orthorhombic antiperovskite Ba3SiO by r²SCAN → cell volume per atom 30.9 Å^3/atom